Relaxed structures from a DFT study of interstitial O near the interface of Al2O3 on cation-terminated In0.5Ga0.5As(001)

They can include metastable forms and reference structures, such as a clean host or a free molecule. Learned potentials proposed many of the starting structures, and made any amorphous part.

A periodic cell (Al116As96Ga56H4In56O197, charge -2), relaxed in HSE06:
525
Lattice="11.849 11.7451 0 -11.849 11.7451 0 0.4268 0.5867 31.418" pbc="T T T"
In -5.346 5.647 0.036
In -5.307 17.36 0.001
Ga -2.775 3.135 0.071
O -3.98 10.569 0.128
O 7.906 10.62 0.124
In -11.347 11.826 0.117
In 0.517 11.844 0.091
Ga -2.71 14.899 0.074
Ga 2.691 15.044 0.242
Ga 2.695 3.323 0.259
In -0.435 6.623 0.277
In -0.521 18.283 0.305
In -5.707 11.785 0.469
In 6.13 11.763 0.484
Ga 8.977 9.272 0.832
Ga -8.917 9.141 0.852
Ga 2.952 9.181 0.861
Ga -2.877 9.266 0.856
As 4.408 4.755 1.527
As 4.398 16.494 1.529
As -1.584 4.709 1.649
As 7.511 7.464 1.642
As -4.19 13.539 1.631
As 7.651 13.558 1.634
As -1.776 16.485 1.707
As -4.312 7.459 1.769
As 1.549 7.475 1.805
As -10.139 13.417 1.838
As 1.685 13.429 1.841
As 1.545 19.188 1.788
As -1.294 10.771 1.883
As 10.551 10.777 1.895
As -7.421 10.621 2.02
As 4.471 10.583 2.07
In -0.017 15.026 3.014
In 0.065 3.223 3.12
In -5.904 14.986 3.058
In 5.944 15.01 3.073
Ga 3.081 6.086 3.198
Ga -2.822 12.121 3.226
Ga 9.05 12.177 3.228
Ga 3.088 17.839 3.198
Ga -2.941 6.068 3.257
In -5.841 8.968 3.296
In 0.106 9.117 3.311
In 0.156 20.881 3.287
In 6.109 8.864 3.394
Ga -8.828 12.097 3.43
Ga 3.033 12.087 3.376
Ga -3.307 18.201 3.623
As 1.693 4.62 4.64
As -4.201 10.539 4.635
As 7.635 10.679 4.579
As 1.677 16.35 4.605
As -1.492 1.864 4.731
As -4.313 4.624 4.699
As -7.504 7.597 4.74
As -1.528 7.581 4.682
As 4.255 7.601 4.727
O 7.46 7.64 4.739
As -7.373 13.56 4.728
As -1.504 13.596 4.696
As 4.47 13.559 4.717
As -4.34 16.263 4.729
As -1.378 19.335 4.69
As -10.156 10.567 4.822
As 1.691 10.56 4.794
Ga 8.637 8.768 5.833
In 0.121 6.129 6.117
In 6.098 6.267 6.067
Ga -2.873 9.08 6.146
In -5.798 12.006 6.131
In 6.063 12.038 6.136
In 0.052 12.072 6.141
Ga 3.039 14.969 6.145
In 0.161 17.849 6.142
In -0.004 0.269 6.228
Ga -2.908 3.228 6.2
Ga 3.066 3.241 6.196
In -5.861 6.136 6.163
Ga -8.814 9.084 6.244
Ga 3.014 9.081 6.235
Ga -2.897 14.941 6.2
As 10.191 10.485 7.536
As 1.675 1.747 7.625
As -1.5 4.7 7.628
As 4.435 4.752 7.592
As -4.256 7.623 7.622
As -7.41 10.574 7.646
As -1.521 10.566 7.618
As 4.453 10.561 7.629
As 1.682 13.498 7.631
As -1.511 16.446 7.629
As 4.389 16.433 7.644
As 1.651 7.599 7.67
As -4.248 13.464 7.67
As 7.616 13.485 7.679
As 1.659 19.361 7.682
As 7.586 7.595 7.774
In -0.003 20.903 9.032
In 0.086 3.212 9.099
Ga 3.058 6.125 9.092
Ga -2.866 6.165 9.084
In -5.843 9.088 9.108
In 0.051 9.09 9.093
Ga -8.806 12.039 9.099
Ga -2.877 12.005 9.119
Ga 3.063 12.022 9.078
Ga 9.04 11.991 9.087
In -5.865 14.999 9.06
In 0.074 14.964 9.09
In 6.005 14.969 9.096
Ga -2.848 17.901 9.148
Ga 3.043 17.901 9.112
In 6.004 9.107 9.158
As -10.201 10.553 10.536
As 1.662 10.559 10.546
As -4.235 4.707 10.561
As 1.661 4.707 10.572
As -1.513 7.611 10.589
As 4.407 7.592 10.588
As -4.239 10.533 10.591
As 7.628 10.569 10.596
As -7.432 13.517 10.56
As -1.498 13.477 10.585
As 4.412 13.501 10.569
As 10.35 13.493 10.59
As -4.234 16.42 10.574
As 1.66 16.448 10.572
As 4.428 19.34 10.585
As -1.474 19.37 10.598
Ga -2.857 3.247 12.018
Ga 3.032 3.24 12.002
Ga 2.999 9.053 11.982
Ga 8.962 9.054 12.036
In -5.807 12.068 12.01
In 6.053 12.068 12.024
Ga -2.862 14.974 12.026
Ga 3.031 14.981 12.001
Ga 2.999 20.808 11.969
In -5.8 6.161 12.073
In 0.092 6.16 12.076
In 6.049 6.158 12.06
Ga -2.891 9.05 12.051
In 0.093 12.01 12.062
In 11.941 12.014 12.057
In 0.103 17.912 12.084
As -7.453 10.531 13.359
As 4.397 10.53 13.363
As 1.656 1.822 13.491
As 4.42 4.675 13.49
As -1.529 10.507 13.507
As 10.32 10.512 13.502
As -4.225 13.552 13.501
As 1.655 13.567 13.492
As 7.626 13.572 13.501
As -1.484 16.408 13.545
As 4.418 16.418 13.491
As -1.488 4.67 13.552
As -4.2 7.592 13.597
As 1.66 7.654 13.563
As -4.197 19.335 13.584
As 1.675 19.402 13.564
Ga -8.774 12.029 14.767
Ga 3.076 12.027 14.768
Ga 3.056 6.131 14.942
In -5.868 9.156 14.883
In 5.986 9.151 14.878
Ga -2.861 12.046 14.906
Ga 8.99 12.053 14.899
Ga 3.06 17.878 14.946
In -5.875 14.957 14.994
In 5.975 14.961 14.999
In -0.038 20.761 15.049
In 0.087 3.237 15.084
Ga -2.825 6.078 15.082
In -0.04 9.012 15.058
In 0.085 14.983 15.086
Ga -2.826 17.821 15.071
As -10.252 10.717 16.226
As 1.595 10.717 16.228
As -4.402 10.77 16.317
As 7.449 10.772 16.311
As -7.33 13.239 16.338
As 4.519 13.239 16.338
As 4.505 7.585 16.38
As 4.506 19.33 16.385
As 1.764 4.713 16.495
As -1.477 13.364 16.493
As 10.372 13.366 16.491
As -4.21 16.298 16.531
As 7.638 16.3 16.538
As 1.764 16.459 16.495
As -1.453 7.458 16.686
As -1.453 19.203 16.676
Ga 2.901 9.066 17.413
Ga 2.899 20.811 17.415
Ga -3.091 9.118 17.501
Ga 8.759 9.118 17.495
Ga -8.77 14.667 17.638
Ga 3.079 14.667 17.638
In -5.436 6.459 17.8
In 6.413 6.458 17.795
In 0.415 0.521 18.008
In 0.414 12.266 18.011
Ga -2.98 14.585 18.009
Ga 8.872 14.584 18.011
O 1.54 8.008 18.168
O 1.54 19.752 18.17
In 0.496 6.201 18.301
In -5.753 12.153 18.279
In 6.099 12.151 18.276
In 0.491 17.948 18.299
O -4.462 8.167 18.401
O 7.388 8.165 18.395
O 1.631 2.135 18.595
O 1.631 13.881 18.594
O 7.858 13.249 18.932
O -3.994 13.251 18.932
H -2.212 3.725 19.037
O -7.502 15.086 18.956
O 4.347 15.087 18.956
H -2.215 15.471 19.034
O -9.007 10.025 19.099
O 2.843 10.025 19.097
O -3.079 10.165 19.125
O 8.772 10.163 19.122
O 3.392 6.024 19.524
O 3.394 17.771 19.524
Al 1.384 8.994 19.598
O -7.483 12.454 19.606
O 4.369 12.454 19.603
Al 1.384 20.738 19.6
O -6.096 10.261 19.683
O 5.755 10.26 19.68
O 0.74 4.634 19.766
Al 4.599 4.844 19.8
Al -4.607 9.305 19.763
Al 7.243 9.302 19.759
O 0.741 16.382 19.766
Al 4.6 16.589 19.801
O -5.763 17.584 19.789
O 6.087 17.584 19.792
O -0.308 9.354 19.856
O -0.183 11.78 19.934
O 11.667 11.779 19.931
O -0.308 21.099 19.857
Al 1.179 2.971 20.078
Al -1.631 10.645 20.128
Al 10.217 10.644 20.126
Al -7.779 10.797 20.149
Al 4.072 10.797 20.146
Al 1.18 14.718 20.077
O -0.035 6.968 20.469
O -0.035 18.714 20.47
Al -7.443 14.002 20.581
Al 4.408 14.001 20.58
O -0.349 2.508 20.833
Al -3.806 13.23 20.751
Al 8.045 13.23 20.75
O -0.35 14.255 20.828
O -5.543 13.963 20.903
O 6.308 13.963 20.902
Al 3.125 6.816 21.004
O 2.301 8.326 20.953
Al 3.126 18.562 21.005
O 2.3 20.072 20.956
O 2.629 2.941 21.094
O -2.245 12.241 21.112
O 9.606 12.24 21.111
O 2.63 14.687 21.094
Al 0.483 5.523 21.248
O -4.625 8.213 21.197
O 7.225 8.213 21.194
Al 0.483 17.27 21.249
Al -0.805 8.348 21.341
Al -0.806 20.094 21.341
Al -5.621 6.716 21.36
Al 6.229 6.716 21.358
O -2.226 9.538 21.406
O -7.065 15.775 21.384
O 4.785 15.774 21.384
O -2.228 21.285 21.405
O -3.247 14.847 21.503
O 8.604 14.846 21.504
Al -0.391 12.592 21.619
Al 11.46 12.588 21.615
O -8.626 10.631 21.802
O 3.225 10.63 21.799
O -4.468 11.939 21.92
O 7.383 11.94 21.921
Al -1.52 15.034 21.949
Al -5.105 15.439 21.915
Al 6.745 15.438 21.913
Al -1.518 3.288 21.953
O 2.147 5.666 21.994
O 4.583 6.93 21.984
O 2.148 17.412 21.994
O 4.583 18.676 21.986
O -0.861 4.916 22.236
O -7.508 12.949 22.174
O 4.344 12.947 22.172
O -0.862 16.661 22.237
Al 3.098 4.09 22.439
O -10.568 12.678 22.385
O 1.282 12.677 22.381
Al 3.097 15.835 22.439
O -4.888 17.189 22.357
O 6.964 17.188 22.356
O -1.918 7.395 22.469
Al -3.32 8.552 22.49
O 0.377 9.046 22.527
Al 2.193 9.257 22.469
O -1.918 19.142 22.469
Al -3.32 20.299 22.491
O 0.376 20.792 22.528
Al 2.192 21.003 22.472
Al -5.828 12.84 22.61
Al 6.024 12.84 22.611
Al -2.828 11.492 22.796
Al 9.024 11.493 22.797
Al -8.944 12.119 22.817
Al 2.907 12.119 22.814
O -0.942 11.433 23.001
O 10.909 11.435 23
O -0.806 2.336 23.268
O -0.806 14.073 23.258
O -5.286 14.439 23.356
O 6.565 14.44 23.355
Al -1.54 6.037 23.496
Al -1.543 17.784 23.496
O 1.639 3.749 23.609
O 2.92 8.105 23.625
O 1.636 15.495 23.607
O 2.918 19.851 23.629
O 4.188 4.76 23.698
O -3.264 9.963 23.654
O 8.588 9.965 23.656
O 4.186 16.506 23.698
Al 1.063 2.065 23.788
Al 3.841 6.566 23.808
O -4.21 7.688 23.829
Al -0.006 10.224 23.809
Al 1.067 13.81 23.784
Al 3.836 18.31 23.807
O -4.207 19.438 23.83
Al -0.008 21.969 23.811
O -2.96 12.898 23.945
O 8.892 12.899 23.947
Al -4.542 5.99 24.044
Al -4.552 17.742 24.048
O 1.825 10.33 24.061
O 1.823 22.075 24.064
O -2.869 5.181 24.245
O -2.873 16.931 24.245
O -0.066 6.361 24.441
O -5.633 12.204 24.373
O 6.22 12.206 24.374
O -9.022 13.031 24.359
O 2.831 13.034 24.354
O -0.07 18.108 24.442
Al -4.465 13.512 24.584
Al 7.387 13.514 24.583
Al 1.215 5.112 24.725
O 5.318 6.825 24.725
Al 1.21 16.856 24.725
O 5.309 18.567 24.73
Al -1.509 13.436 24.916
Al 10.34 13.441 24.924
Al -3.642 8.944 25.086
Al 8.21 8.947 25.09
Al 2.432 8.976 25.087
Al 2.428 20.721 25.091
O 0.271 1.457 25.236
O 2.657 5.951 25.241
O -0.793 9.56 25.229
O 0.272 13.195 25.226
Al -6.784 16.394 25.242
Al 5.063 16.407 25.244
O -5.028 16.533 25.241
O 6.822 16.538 25.243
O 2.652 17.694 25.241
O -0.793 21.309 25.233
O -5.463 9.553 25.388
O 6.389 9.556 25.389
O -2.34 7.57 25.545
O -2.341 19.319 25.552
Al -3.287 4.151 25.725
Al -0.416 7.772 25.704
Al -3.286 15.895 25.719
Al -0.421 19.519 25.71
O -1.577 3.375 25.807
O -1.577 15.115 25.795
Al -6.425 8.169 25.892
Al 5.431 8.171 25.891
Al -5.73 11.235 25.861
Al 6.125 11.237 25.863
Al -8.126 13.213 25.886
Al 3.73 13.215 25.88
O -3.971 14.265 26.031
O 7.879 14.267 26.031
O -7.203 14.778 25.963
O 4.648 14.785 25.962
O 1.275 8.316 26.203
O 3.758 8.761 26.201
O 1.272 20.063 26.209
O 3.753 20.504 26.208
O 1.067 4.311 26.306
O -2.068 12.251 26.285
O 9.781 12.259 26.29
O 1.062 16.053 26.303
O -7.234 11.819 26.535
O 4.62 11.822 26.532
O -3.225 9.708 26.673
O 8.625 9.715 26.676
Al -1.531 10.512 26.689
Al 10.318 10.517 26.693
Al 0.773 1.052 26.839
Al 0.777 12.792 26.829
O 4.547 5.367 26.889
O 4.542 17.117 26.894
Al 2.645 5.112 27.016
Al 2.638 16.856 27.016
Al -0.388 3.669 27.104
O -0.685 6.572 27.053
Al -2.448 6.666 27.053
O -5.259 7.48 27.078
O 6.601 7.477 27.069
O 0.283 11.175 27.051
O -9.424 13.236 27.122
O 2.428 13.232 27.113
Al -0.394 15.409 27.099
O -0.687 18.316 27.057
Al -2.451 18.412 27.061
O 0.281 22.926 27.061
O -4.863 12.062 27.21
O 6.99 12.063 27.216
O -3.129 5.074 27.253
O -3.122 16.813 27.251
Al -3.357 13.049 27.38
Al 8.489 13.062 27.389
Al 2.635 8.098 27.586
Al 2.628 19.843 27.593
Al -6.981 15.418 27.733
Al 4.866 15.422 27.733
O -0.267 2.066 27.873
O -0.264 13.803 27.86
O 1.944 6.461 27.973
Al -4.196 8.856 28.018
Al 7.659 8.863 28.025
O 1.938 18.205 27.975
Al 5.619 6.344 28.115
Al 5.607 18.096 28.126
O 3.123 3.817 28.201
O -0.996 9.458 28.195
O 3.121 15.558 28.197
O -0.993 21.202 28.192
O 4.193 7.567 28.388
O -5.773 9.713 28.417
O 6.079 9.703 28.424
Al -6.401 12.124 28.358
Al 5.454 12.125 28.362
O 4.187 19.314 28.401
Al 0.287 6.213 28.452
O -2.966 7.486 28.455
O -6.918 13.849 28.465
O 4.935 13.849 28.46
O -3.125 14.438 28.5
O 8.686 14.454 28.516
O -5.588 16.378 28.463
O 6.248 16.392 28.48
Al 0.28 17.953 28.458
O -2.967 19.238 28.462
Al 0.411 10.397 28.597
Al 0.408 22.142 28.605
O -0.059 4.499 28.691
O 2.004 9.526 28.67
Al -3.852 15.984 28.715
Al 7.985 16.009 28.726
O -0.064 16.236 28.685
O 2.003 21.275 28.676
O -2.567 12.093 28.849
O 9.288 12.114 28.849
Al -8.746 13.704 28.763
Al 3.109 13.697 28.752
O -8.106 11.907 29.135
O 3.748 11.901 29.129
Al -1.171 13.089 29.246
Al 10.689 13.093 29.263
Al -1.84 8.491 29.446
Al -6.63 8.576 29.416
Al 5.221 8.562 29.42
O -3.381 9.538 29.477
O 8.478 9.554 29.482
Al -1.83 20.24 29.453
O -5.649 7.128 29.747
O 6.195 7.106 29.734
O -0.384 7.203 29.674
O -0.022 11.731 29.721
O -0.402 18.932 29.68
O -0.021 23.481 29.73
Al -8.791 10.483 29.76
Al 3.063 10.475 29.756
Al -3.747 11.186 29.787
Al 8.113 11.204 29.79
O -5.31 12.033 29.834
O 6.54 12.033 29.839
O 1.73 2.118 29.909
O 1.743 13.859 29.899
Al 0.665 3.531 30.034
Al 0.668 15.269 30.024
O -3.537 4.787 30.436
O -3.535 16.488 30.422
O -0.945 2.675 30.547
O -0.923 14.391 30.533
O -7.636 9.389 30.572
O 4.208 9.377 30.573
H -7.715 14.979 30.686
H 4.162 14.97 30.695
O 1.535 16.378 31.048
O 1.517 4.638 31.075
O -1.415 8.796 31.173
O -9.668 10.778 31.246
O 2.179 10.777 31.237
O -1.367 20.578 31.161
